(010)-oriented GaVI₃ surface (Cmcm, no. 63), against: Si / r2SCAN+rVV10 / VBM depth below vacuum (semi-local functional): 4.72 eV / semilocal electron affinity χ = E_vac − EC: 3.26 eV
(001)-oriented Zn₁₁Se₁₀Cl₂ surface (P4̄m2, no. 115) / r2SCAN+rVV10 / VBM depth below vacuum (semi-local functional): 6.58 eV / semilocal electron affinity χ = E_vac − EC: 4.59 eV
Cd2(SH)SBr (P21/m), (001) surface / r2SCAN+rVV10 / VBM depth below vacuum (semi-local functional): 7.10 eV / semilocal electron affinity χ = E_vac − EC: 4.82 eV
LiTm2PS2 (P-3m1), (01-12) surface, against: TiO2 / r2SCAN (remark: 4f levels left out) / VBM depth below vacuum (semi-local functional): 4.68 eV / semilocal electron affinity χ = E_vac − EC: 3.75 eV
BiGaO3 (R-3), (0001) surface / r2SCAN+rVV10 / VBM depth below vacuum (semi-local functional): 4.65 eV / semilocal electron affinity χ = E_vac − EC: 1.40 eV
YTiSbO6 (P312), (2-1-12) surface, against: Si / r2SCAN+rVV10 (remark: about 0.7 eV less on a face of like energy) / VBM depth below vacuum (semi-local functional): 7.76 eV / semilocal electron affinity χ = E_vac − EC: 4.36 eV
(100)-oriented alpha-SrAl₂O₄ surface / r2SCAN+rVV10 (remark: from the mean of two faces 1.4 eV apart; about 0.6 eV more on a face of like energy) / VBM depth below vacuum (semi-local functional): 6.58 eV / semilocal electron affinity χ = E_vac − EC: 1.68 eV
(110)-oriented NaGaTe₂ surface (I4/mcm, no. 140), against: TiO2 / r2SCAN (remark: about 1.6 eV more on a face of like energy) / VBM depth below vacuum (semi-local functional): 4.01 eV / semilocal electron affinity χ = E_vac − EC: 3.45 eV
(100)-oriented Hf₂ZrO₆ surface (Pca2₁, no. 29), against: InP / r2SCAN / VBM depth below vacuum (semi-local functional): 7.96 eV / semilocal electron affinity χ = E_vac − EC: 3.32 eV
(0001)-oriented Ga₃SbO₆F₂ surface (P3̄1c, no. 163) / r2SCAN+rVV10 / VBM depth below vacuum (semi-local functional): 10.65 eV / semilocal electron affinity χ = E_vac − EC: 7.37 eV
(112̄0)-oriented CaSnF₆ surface (P3̄1c, no. 163), against: CdTe / r2SCAN+rVV10 (remark: about 0.8 eV more on a face of like energy) / VBM depth below vacuum (semi-local functional): 10.63 eV / semilocal electron affinity χ = E_vac − EC: 4.34 eV
(100)-oriented SnSO₄ surface (Pnma, no. 62) / r2SCAN (remark: about 1.5 eV less on a face of like energy; the crystal distorts in a learned potential) / VBM depth below vacuum (semi-local functional): 8.28 eV / semilocal electron affinity χ = E_vac − EC: 3.57 eV
(101̄0)-oriented wurtzite BeTe surface, against: CdTe / r2SCAN / VBM depth below vacuum (semi-local functional): 5.33 eV / semilocal electron affinity χ = E_vac − EC: 2.77 eV
TmLuO₂(O₂) (P2₁/m, no. 11), (111̄) slab / r2SCAN (remark: 4f levels left out) / VBM depth below vacuum (semi-local functional): 5.92 eV / semilocal electron affinity χ = E_vac − EC: 1.55 eV
(0001)-oriented CsLaTh₂O₆ surface (P3̄m1, no. 164) / r2SCAN / VBM depth below vacuum (semi-local functional): 1.74 eV / semilocal electron affinity χ = E_vac − EC: -1.47 eV
(0001)-oriented CaHg₂Cd₂O₄(OH)Cl surface (R3̄m, no. 166) / r2SCAN+rVV10 / VBM depth below vacuum (semi-local functional): 8.06 eV / semilocal electron affinity χ = E_vac − EC: 6.40 eV